Calculated properties

amorphous Ga2O3, O atom (neighbours Ga at 1.82 Å (which has 4 O), Ga at 1.91 Å (4 O), Ga at 2.00 Å (5 O)), defect-free, quenched sample 5, 1 eV broadening, energy scale calibrated to ZnO's measured peak by r²SCAN with a full core hole (remark: not checked against measurements; a learned potential made the glass) → peak cross-section of the O K-edge absorption (1st of 3 peaks) 1.23 Mb, peak cross-section of the O K-edge absorption (2nd of 3 peaks) 0.97 Mb, peak cross-section of the O K-edge absorption (3rd of 3 peaks) 0.58 Mb
amorphous Ga-Zn-O with Ga:Zn = 1:2, O atom (neighbours Ga at 1.82 Å (which has 4 O), Zn at 1.92 Å (4 O), Zn at 1.94 Å (4 O)), defect-free, quenched sample 3, 1 eV broadening, energy scale calibrated to ZnO's measured peak by r²SCAN with a full core hole (remark: not checked against measurements; a learned potential made the glass) → peak cross-section of the O K-edge absorption (1st of 2 peaks) 1.09 Mb, peak cross-section of the O K-edge absorption (2nd of 2 peaks) 0.37 Mb
non-crystalline In–Ga–Zn oxide with [In]:[Ga]:[Zn] = 2:3:1, O atom (neighbours Ga at 1.79 Å (which has 4 O), In at 2.09 Å (6 O); 3.47 Å from the defect) at an O vacancy (charge +2; the missing O was bonded to 1 In, 1 Ga and 1 Zn; nearest metals In at 2.8 Å, Zn at 2.9 Å, Ga at 3.1 Å, In at 3.3 Å and Ga at 3.5 Å), 1 eV broadening, energy scale calibrated to ZnO's measured peak by LAK with a full core hole on r²SCAN geometries (remark: not checked against measurements; a learned potential made the glass; includes a lasting rearrangement of the glass) → peak cross-section of the O K-edge absorption (1st of 3 peaks) 1.07 Mb, peak cross-section of the O K-edge absorption (2nd of 3 peaks) 0.67 Mb, peak cross-section of the O K-edge absorption (3rd of 3 peaks) 0.44 Mb
non-crystalline In–Ga–Zn oxide with [In]:[Ga]:[Zn] = 1:3:6, O atom (neighbours Zn at 1.95 Å (which has 4 O), Ga at 1.96 Å (3 O), Zn at 1.98 Å (4 O), In at 2.21 Å (5 O); 3.21 Å from the defect) at an O vacancy (charge 0; the missing O was bonded to 1 Ga and 2 Zn; nearest metals Zn at 1.3 Å, Ga at 1.6 Å, Ga at 2.8 Å, Zn at 2.9 Å and Zn at 3.4 Å), 1 eV broadening, energy scale calibrated to ZnO's measured peak by r²SCAN with a full core hole (remark: not checked against measurements; a learned potential made the glass) → peak cross-section of the O K-edge absorption (1st of 2 peaks) 1.03 Mb, peak cross-section of the O K-edge absorption (2nd of 2 peaks) 1.03 Mb
non-crystalline In–Ga–Zn oxide with [In]:[Ga]:[Zn] = 2:1:2, O atom (neighbours Ga at 1.86 Å (which has 4 O), In at 2.09 Å (4 O), In at 2.10 Å (6 O)), defect-free, quenched sample 7, 1 eV broadening, energy scale calibrated to ZnO's measured peak by r²SCAN with half a core hole (remark: not checked against measurements; a learned potential made the glass) → peak cross-section of the O K-edge absorption (1st of 2 peaks) 0.99 Mb, peak cross-section of the O K-edge absorption (2nd of 2 peaks) 1.03 Mb
amorphous In-Ga-Zn oxide (In:Ga:Zn = 5:1:6), O atom (neighbours Zn at 1.98 Å (which has 4 O), In at 2.03 Å (6 O), In at 2.06 Å (5 O)), defect-free, quenched sample 5, 1 eV broadening, energy scale calibrated to ZnO's measured peak by r²SCAN with half a core hole (remark: not checked against measurements; a learned potential made the glass) → peak cross-section of the O K-edge absorption (1st of 4 peaks) 0.63 Mb, peak cross-section of the O K-edge absorption (2nd of 4 peaks) 1.10 Mb, peak cross-section of the O K-edge absorption (3rd of 4 peaks) 1.07 Mb, peak cross-section of the O K-edge absorption (4th of 4 peaks) 0.49 Mb
non-crystalline In–Ga–Zn oxide with [In]:[Ga]:[Zn] = 5:1:3, O atom (neighbours Zn at 1.98 Å (which has 4 O), In at 2.10 Å (5 O), In at 2.26 Å (5 O), In at 2.28 Å (5 O)), defect-free, quenched sample 5, 1 eV broadening, energy scale calibrated to ZnO's measured peak by r²SCAN with half a core hole (remark: not checked against measurements; a learned potential made the glass) → peak cross-section of the O K-edge absorption (1st of 2 peaks) 1.26 Mb, peak cross-section of the O K-edge absorption (2nd of 2 peaks) 0.85 Mb
amorphous InGaZnO4 of low density (5.53 g/cm³), O atom (neighbours Ga at 1.96 Å (which has 4 O), In at 2.21 Å (5 O), In at 2.21 Å (5 O), In at 2.23 Å (6 O)), defect-free, quenched sample 8, 1 eV broadening, energy scale calibrated to ZnO's measured peak by LAK with a full core hole on r²SCAN geometries (remark: not checked against measurements; a learned potential made the glass) → peak cross-section of the O K-edge absorption (1st of 4 peaks) 1.16 Mb, peak cross-section of the O K-edge absorption (2nd of 4 peaks) 0.75 Mb, peak cross-section of the O K-edge absorption (3rd of 4 peaks) 0.69 Mb, peak cross-section of the O K-edge absorption (4th of 4 peaks) 0.39 Mb
amorphous Ga-Zn-O with Ga:Zn = 5:1, O atom (neighbours Ga at 1.84 Å (which has 4 O), Ga at 1.93 Å (5 O), Zn at 1.97 Å (4 O)), defect-free, quenched sample 4, 1 eV broadening, energy scale calibrated to ZnO's measured peak by r²SCAN with half a core hole (remark: not checked against measurements; a learned potential made the glass) → peak cross-section of the O K-edge absorption (1st of 4 peaks) 1.15 Mb, peak cross-section of the O K-edge absorption (2nd of 4 peaks) 1.22 Mb, peak cross-section of the O K-edge absorption (3rd of 4 peaks) 0.75 Mb, peak cross-section of the O K-edge absorption (4th of 4 peaks) 0.49 Mb
non-crystalline In–Ga–Zn oxide with [In]:[Ga]:[Zn] = 1:1:4, O atom (neighbours Ga at 1.86 Å (which has 4 O), Zn at 2.07 Å (5 O), Zn at 2.09 Å (4 O), In at 2.25 Å (5 O)), defect-free, quenched sample 5, 1 eV broadening, energy scale calibrated to ZnO's measured peak by r²SCAN with a full core hole (remark: not checked against measurements; a learned potential made the glass) → peak cross-section of the O K-edge absorption (1st of 3 peaks) 1.02 Mb, peak cross-section of the O K-edge absorption (2nd of 3 peaks) 0.66 Mb, peak cross-section of the O K-edge absorption (3rd of 3 peaks) 0.36 Mb
amorphous In-Zn-O with In:Zn = 1:1, O atom (neighbours In at 2.02 Å (which has 5 O), In at 2.05 Å (5 O), Zn at 2.09 Å (5 O), Zn at 2.33 Å (5 O); 2.54 Å from the defect) at an O vacancy (charge +2; the missing O was bonded to 3 In and 1 Zn; nearest metals Zn at 1.8 Å, In at 2.5 Å, In at 2.7 Å, In at 2.7 Å and Zn at 3.0 Å), 1 eV broadening, energy scale calibrated to ZnO's measured peak by r²SCAN with half a core hole (remark: not checked against measurements; a learned potential made the glass; includes a lasting rearrangement of the glass) → peak cross-section of the O K-edge absorption (1st of 4 peaks) 0.84 Mb, peak cross-section of the O K-edge absorption (2nd of 4 peaks) 0.97 Mb, peak cross-section of the O K-edge absorption (3rd of 4 peaks) 0.86 Mb, peak cross-section of the O K-edge absorption (4th of 4 peaks) 0.44 Mb
non-crystalline In–Ga–Zn oxide with [In]:[Ga]:[Zn] = 3:1:2, O atom (of a hydroxyl; neighbours Zn at 1.92 Å (which has 4 O), Zn at 2.03 Å (5 O), Zn at 2.15 Å (4 O); H at 0.973 Å; 0.97 Å from the defect) at interstitial H (charge +1; as a hydroxyl; nearest metals Zn at 2.4 Å, Zn at 2.5 Å, Zn at 2.7 Å, Zn at 2.8 Å and Ga at 3.1 Å), 1 eV broadening, energy scale calibrated to ZnO's measured peak by r²SCAN with half a core hole (remark: not checked against measurements; a learned potential made the glass) → peak cross-section of the O K-edge absorption (1st of 2 peaks) 1.66 Mb, peak cross-section of the O K-edge absorption (2nd of 2 peaks) 0.92 Mb